Calculated properties

According to DFT (PBE), TaWS4 (P-6m2) has a mean density of states in a window of roughly ±0.2 eV centred on EF of 0.384 states/eV per atom. According to DFT (PBE), delta-HfN has a mean density of states in a window of roughly ±0.2 eV centred on EF of 0.300 states/eV per atom and an average vF of 11.01 10⁵ m/s. At the r2SCAN meta-GGA level, V2W2CN3 (Pmm2) (-1% biaxial strain in the (001) plane) shows a mean density of states in a window of roughly ±0.2 eV centred on EF of 0.274 states/eV per atom. At the DFT (PBEsol) level, SnGe (Fmmm) shows a mean density of states in a window of roughly ±0.2 eV centred on EF of 0.377 states/eV per atom and an average vF of 9.182 10⁵ m/s. According to DFT (PBEsol), α-Sn has a mean density of states in a window of roughly ±0.2 eV centred on EF of 0.062 states/eV per atom. At the DFT (PBEsol) level, B2 WMo (Pm-3m) shows a mean density of states in a window of roughly ±0.2 eV centred on EF of 0.518 states/eV per atom, an average vF of 6.440 10⁵ m/s, a Drude ħω_p (rms average over x, y and z) of 7.436 eV and a direction-averaged resistivity scaling figure of merit (ρ0λ) of 7.296 10⁻¹⁶ Ω m². According to DFT (PBE), PtNiGe (P63/mmc) has a mean density of states in a window of roughly ±0.2 eV centred on EF of 0.657 states/eV per atom. At the LAK level, Fe2OS (P-6m2) (at 10 GPa) shows a mean density of states in a window of roughly ±0.2 eV centred on EF of 0.549 states/eV per atom, an average vF of 1.707 10⁵ m/s, a spin polarization near the Fermi level of -73.37 % and a largest on-site spin moment of 3.591 μB. At the vdW-DF-C09 level, Sr2RuSnO6 (I4/m) (+1.2% uniaxial strain along [100]) (remark: not the ground state) shows a mean density of states in a window of roughly ±0.2 eV centred on EF of 0.439 states/eV per atom, a spin polarization near the Fermi level of -98.87 % and a largest on-site spin moment of 1.349 μB. At the DFT (PBEsol) level, Li2CuSn (F-43m) shows a mean density of states in a window of roughly ±0.2 eV centred on EF of 0.254 states/eV per atom and an average vF of 10.05 10⁵ m/s. At the DFT (PBEsol) level, EuPd2 (Fd-3m) (remark: doubtful) shows a mean density of states in a window of roughly ±0.2 eV centred on EF of 1.645 states/eV per atom and a spin polarization near the Fermi level of 67.05 %. According to DFT (PBE), Zr2Nb2MoC5 (R-3m) (-1.5% biaxial strain in the (11-20) plane) has a mean density of states in a window of roughly ±0.2 eV centred on EF of 0.328 states/eV per atom, an E(ε) − E(0) of 9.731 meV per atom and a mean in-plane stress σ∥ (positive = tensile) of -8.952 GPa.